compound  symmetry  theory  result  expt.
monoclinic CsCoTiSe3 (cesium cobalt titanium selenide)  P2_1/m, #11  HSE06  computed energy gap 0.86 eV  -
rhombohedral aluminum nitride (AlN)  R3m, #160  r2SCAN  shear modulus of elasticity 133 GPa; Young's modulus 329 GPa; Poisson ratio 0.24; ρ 3.26 g/cm3; bulk modulus 210 GPa; universal anisotropy index A^U 0.17  AlN (P63mc): shear modulus 137 GPa (ceramic, 298 K, hot-pressed), Poisson's ratio 0.24 (ceramic, substrate material); AlN (hexagonal, P63mc): Young's modulus 350 GPa (ceramic); AlN (wurtzite, P63mc): density 3.26 g/cm³ (300 K), bulk modulus 210 GPa (derived from measured elastic constants)
tetragonal La-Sc-Al compound LaSc2Al  P4/mmm, #123  r2SCAN  heat of formation -0.20 eV/atom  -
trigonal Mg-Pd-In compound MgPd2In2  P-3m1, #164  r2SCAN  hyperbolic bandwidth 0.00 eV; ⟨ε2^inter⟩ (800–2500 nm) 13  -
tetragonal Hf-Ir-Au compound Hf2IrAu  P4/mmm, #123  r2SCAN  ωp 5.56 eV; square root of the mean-square Fermi velocity 5.62 ×10⁵ m/s; interconnect figure of merit ρλ 9.27 ×10⁻¹⁶ Ω m²; minimum plasma frequency 2.78 eV; maximum plasma frequency 6.52 eV; product of resistivity and electron mean free path along the most favourable axis 6.89 ×10⁻¹⁶ Ω m²  -
cubic perovskite RbVF3  -  r2SCAN+U  minimum V–F interatomic distance 2.09 angstrom; minimum Rb–F interatomic distance 2.96 angstrom  -
C20H10F10  P-1  r2SCAN+rVV10  Bader volume averaged over C sites 9.6 Å³; Bader volume averaged over H sites 6.4 Å³; Bader volume averaged over F sites 14.6 Å³  -
BaCuCr2O8  P-1  r2SCAN+U  Ba 5p orbital occupancy per atom 5.9; centroid of the occupied Ba 5p PDOS (E_VBM = 0) -10.65 eV; Cu 3d orbital occupancy per atom 9.1; centroid of the occupied Cu 3d PDOS (E_VBM = 0) -3.16 eV; Cr 3d orbital occupancy per atom 3.9; centroid of the occupied Cr 3d PDOS (E_VBM = 0) -3.94 eV  -